Computed values

[transition-state theory on rev-vdW-DF2//r2SCAN+rVV10] a-SiO2 slab with 4.1 surface OH per nm², tricarbonyl(trimethylenemethane)ruthenium adsorbed on a full inhibitor layer of trimethoxy(propyl)silane (bound by Si(nPr)(OMe)3 + H* → SiC5H13O2* + CH4O; 2.8 per nm²), 1.45 nm² supercell, gas pressure 10 Pa (remark: not checked against measurements; one patch of a glass that a learned potential made; the slab has a lower form; with estimated vibrations): lg θeq for molecular adsorption at 250 °C, with no reactions considered = -10.6